{"compound": "Ge3Hf3N8", "space_group": "P-6", "system": "Bi substituting for Ge, 1 in 6", "method": "r2SCAN", "remark": "doubtful: it includes the strain energy of another functional's geometry", "substitution energy [eV]": 3.28}
{"compound": "ordered Si₀.₇₅Ge₀.₂₅C", "space_group": "P4̄3m", "system": "indium incorporated on the germanium sublattice (In_{Ge}), 1 out of 4", "method": "PBEsol", "remark": "doubtful: it includes the strain energy of another functional's geometry", "substitution energy [eV]": 2.81}
{"compound": "SnSiO4", "space_group": "P-421m", "system": "Ti substituting for Sn, 1 in 4", "method": "PBEsol", "remark": "doubtful", "substitution energy [eV]": -4.23}
{"compound": "copper hafnium phosphide Cu₂HfP₂", "space_group": "P3̄m1", "system": "oxygen incorporated on the phosphorus sublattice (O_{P}), 1 out of 12", "method": "PBEsol", "remark": "doubtful", "substitution energy [eV]": -0.84}